Simulation summary

Within BEEF-vdW, SbAsO4 in I41/a is found to have an effective mass of electrons of 0.59 m_e.
Within DFT (r2SCAN), BeAg₂GeO₄ in I-4 is found to have an effective mass of electrons of 0.32 m_e.
Cd₄Zn₂SeS₃Te₂ in C2 was studied in DFT (PBEsol), where its effective mass of electrons equals 0.08 m_e.
Within DFT (LDA), Na2ZrO3 in Cmmm is found to have an effective mass of electrons of 0.69 m_e.
Rb2K3NaO2Te in Pmm2 was studied in DFT (LDA), where its effective mass of electrons equals 0.35 m_e.
MgLaCuP2 in P3m1 was studied in DFT (r2SCAN), where its effective mass of electrons equals 0.53 m_e.
SrCaLi₂HfSe₅ in Cm was studied in BEEF-vdW, where its effective mass of electrons equals 0.44 m_e.
Ga₅As₄Sb in I-4m2 was studied in DFT (r2SCAN), where its effective mass of electrons equals 0.04 m_e.
Sr₂CaSbCl₃ in P4/mmm was studied in rMGGAC (remark: doubtful: the run may have ended in a false, metastable or unconverged electronic or spin state), where its effective mass of electrons equals 0.49 m_e.
NaBiSSe in R3m was studied in SCAN+rVV10, where its effective mass of electrons equals 0.21 m_e.
Within DFT (r2SCAN), Cs₂N₃I in P4/mbm is found to have an effective mass of electrons of 0.65 m_e.
Mg₃CdO₄ in Pmm2 was studied in rSCAN, where its effective mass of electrons equals 0.32 m_e.
Within DFT (PBEsol), Na₃LuO₃ in Pm-3m is found to have an effective mass of electrons of 0.34 m_e.
Within DFT (LDA), Sr3SSe2 in Immm (remark: doubtful) is found to have an effective mass of electrons of 0.37 m_e.
Within WC, Ca₂TaNO₃ in Cmcm is found to have an effective mass of electrons of 0.27 m_e.
Within optB88-vdW, CsRb₂TaSe₄ in I-42m is found to have an effective mass of electrons of 0.85 m_e.
TiAuAl in F-43m was studied in BEEF-vdW, where its effective mass of electrons equals 0.63 m_e.
Ag₂HgSiSeTe₃ in Cm was studied in MS-B86bl, where its effective mass of electrons equals 0.09 m_e.
Hg3Te2I2 in I213 was studied in DFT (PBEsol), where its effective mass of electrons equals 0.27 m_e.
Within DFT (r2SCAN), AuGaS2 in I-42m is found to have an effective mass of electrons of 0.92 m_e.
Within HLE17, NaSnH in P2₁/m is found to have an effective mass of electrons of 0.10 m_e.
Within DFT (PBEsol), Mg3Be3Se4Te2 in P3m1 is found to have an effective mass of electrons of 0.21 m_e.
Within DFT (PBEsol), MgPb₂S₂Se in I4/mmm (remark: doubtful) is found to have an effective mass of electrons of 0.24 m_e.
Be₂CuInTe₄ in I-42m was studied in DFT (PBEsol), where its effective mass of electrons equals 0.32 m_e.
Within DFT (PBEsol), MgZn4S4Te in R3m is found to have an effective mass of electrons of 0.15 m_e.
TiSi₂C₃ in P3m1 was studied in GLLB-SC (remark: doubtful), where its effective mass of electrons equals 0.98 m_e.
K₂Li₂TeSe in Pmc2₁ was studied in r²SCAN+rVV10, where its effective mass of electrons equals 0.28 m_e.
Within LMBJ, Ca₂Zn₃Se₅ in R3m is found to have an effective mass of electrons of 0.28 m_e.
Within rVV10, ZnCdAl₂Br₈ in P1 is found to have an effective mass of electrons of 0.54 m_e.
KNa₂N₉ in C2/m was studied in DFT (r2SCAN), where its effective mass of electrons equals 1.14 m_e.
Pb5SSe3Te in I4mm was studied in MN15-L, where its effective mass of electrons equals 0.43 m_e.
Mg₂HgZn₂Te₅ in R3m was studied in r²SCAN+D3(BJ)+SOC, where its effective mass of electrons equals 0.11 m_e.